DFT results

- SmAuSn (space group P6_3mc, No. 186): DFT (r2SCAN) r.m.s. amplitude of thermal vibration of Sm along the c-axis at T = 298 K 0.082 angstrom, root mean square atomic displacement (Sm, ⊥ c, 298 K) 0.085 angstrom, r.m.s. amplitude of thermal vibration of Au along the c-axis at T = 298 K 0.120 angstrom, root mean square atomic displacement (Au, ⊥ c, 298 K) 0.090 angstrom, r.m.s. amplitude of thermal vibration of Sn along the c-axis at T = 298 K 0.086 angstrom, root mean square atomic displacement (Sn, ⊥ c, 298 K) 0.080 angstrom
- Cs2SeBr4Cl2 (space group I4/mmm): r2SCAN+rVV10 r.m.s. amplitude of thermal vibration of Cl along the c-axis at T = 298 K 0.135 angstrom, root mean square atomic displacement (Cl, ⊥ c, 298 K) 0.179 angstrom
- CaSn2O5 (space group Cmcm, No. 63): DFT (r2SCAN) u_rms(O) along a at 298 K 0.118 angstrom, root mean square displacement (RMSD) of O along the crystallographic b axis at 298 K 0.078 angstrom, r.m.s. amplitude of thermal vibration of O along the c-axis at T = 298 K 0.076 angstrom
- Ti10Ga6N (space group P-31m, No. 162): DFT (r2SCAN) r.m.s. amplitude of thermal vibration of Ti along the c-axis at T = 298 K 0.073 angstrom, root mean square atomic displacement (Ti, ⊥ c, 298 K) 0.075 angstrom, r.m.s. amplitude of thermal vibration of Ga along the c-axis at T = 298 K 0.097 angstrom, root mean square atomic displacement (Ga, ⊥ c, 298 K) 0.068 angstrom, r.m.s. amplitude of thermal vibration of N along the c-axis at T = 298 K 0.073 angstrom, root mean square atomic displacement (N, ⊥ c, 298 K) 0.070 angstrom
- SrSiTeO6 (space group P312, No. 149): DFT (r2SCAN) r.m.s. amplitude of thermal vibration of Sr along the c-axis at T = 298 K 0.070 angstrom, root mean square atomic displacement (Sr, ⊥ c, 298 K) 0.088 angstrom, r.m.s. amplitude of thermal vibration of Si along the c-axis at T = 298 K 0.075 angstrom, root mean square atomic displacement (Si, ⊥ c, 298 K) 0.059 angstrom, r.m.s. amplitude of thermal vibration of Te along the c-axis at T = 298 K 0.068 angstrom, root mean square atomic displacement (Te, ⊥ c, 298 K) 0.053 angstrom
- Sc3O2F5 (space group Pnma, No. 62): DFT (r2SCAN) u_rms(F) along a at 298 K 0.089 angstrom, root mean square displacement (RMSD) of F along the crystallographic b axis at 298 K 0.094 angstrom, r.m.s. amplitude of thermal vibration of F along the c-axis at T = 298 K 0.089 angstrom
- Na3WO4Cl (space group P4/nmm): DFT (r2SCAN) r.m.s. amplitude of thermal vibration of Cl along the c-axis at T = 298 K 0.099 angstrom, root mean square atomic displacement (Cl, ⊥ c, 298 K) 0.131 angstrom
- LiYSiO4 (space group P21/c): DFT (r2SCAN) u_rms(Li) along a at 298 K 0.116 angstrom, root mean square displacement (RMSD) of Li along the crystallographic b axis at 298 K 0.091 angstrom, r.m.s. amplitude of thermal vibration of Li along the c-axis at T = 298 K 0.124 angstrom, u_rms(Y) along a at 298 K 0.064 angstrom, root mean square displacement (RMSD) of Y along the crystallographic b axis at 298 K 0.066 angstrom, r.m.s. amplitude of thermal vibration of Y along the c-axis at T = 298 K 0.065 angstrom